compound	symmetry	theory	remark	magnetization M [μB/atom]	lab value
Ag2HgGeSe4	I-42m, No. 121	HSE06	-	0.0	-
Ti3Ru4Si	Im-3m, No. 229	r2SCAN	-	0.0	-
La5PdSe4	I4/mmm, No. 139	r2SCAN+rVV10	-	0.0	-
monoclinic Ga2S3	Cc, No. 9	r2SCAN	-	0.0	-
CaLaC	R3m, No. 160	r2SCAN	-	0.0	-
Ba2Zn3In5	Ibam, No. 72	r2SCAN	-	0.0	-
Sr2Sc2Sn2O	I4/mmm, No. 139	r2SCAN+rVV10	-	0.0	-
MgV4W5	P4/mmm, No. 123	r2SCAN	the magnetic order is undecided	0.1	-
rhombohedral La2NiMnO6	-	r2SCAN	-	0.5	La2NiMnO6 (double perovskite, P21/c): saturation moment per atom = 0.496 μB (ceramic, low temperature)
Ag6Zn7	I4/mmm, No. 139	r2SCAN	-	0.0	-
scheelite-type SrCrO4	-	r2SCAN	-	0.0	-
Cu2CdIn2Se5	Cm	r2SCAN	-	0.0	-